First-principles data

r2SCAN+rVV10 predicts that one Kr atom in glassy InGaZnO<sub>4</sub> (at one cell's bottleneck, in a ring of 3 Ga, 2 In, 1 Zn and 6 O atoms, centred 0.95 Å from the nearest atom of the undisturbed glass, closest contact Kr to Zn 2.45 Å, at the transition state) (remark: a learned potential made the glass; bonds of the glass change; one of the path's saddles is unconfirmed, so the barrier may be too low; a lower path may be missing) has an atoms-in-molecules (AIM) charge on krypton of 0.02 e, a maximum displacement d<sub>max</sub> of any glass atom of 1.57 Å and a strain energy E<sub>strain</sub> of the host glass of 2.74 eV. r2SCAN+rVV10 predicts that one Kr atom in glassy GeS<sub>2</sub> (at one cell's bottleneck, in a ring of 12 Ge and 12 S atoms, centred 2.74 Å from the nearest atom of the undisturbed glass, closest contact Kr to S 3.21 Å, at the transition state) (remark: a learned potential made the glass) has an atoms-in-molecules (AIM) charge on krypton of -0.01 e, a maximum displacement d<sub>max</sub> of any glass atom of 0.55 Å and a strain energy E<sub>strain</sub> of the host glass of 0.28 eV. r2SCAN+rVV10 gives one Kr atom in Si<sub>32</sub>P<sub>4</sub>O<sub>74</sub> supercell representing PSG with Si/P = 8 (at one cell's bottleneck, in a ring of 9 Si, 1 P and 10 O atoms, centred 1.37 Å from the nearest atom of the undisturbed glass, closest contact Kr to O 2.73 Å, at the transition state) (remark: the glass is a bond-switching model) an atoms-in-molecules (AIM) charge on krypton of 0.02 e, a maximum displacement d<sub>max</sub> of any glass atom of 1.99 Å and a strain energy E<sub>strain</sub> of the host glass of 0.97 eV.